Calculated properties

With r2SCAN meta-GGA, we obtain for IrPt3 (I4/mmm) a cell parameter a of 3.927 Å, a lattice constant c of 7.782 Å, a density of 21.51 g/cc and an average nearest-neighbour interatomic distance of 2.764 Å.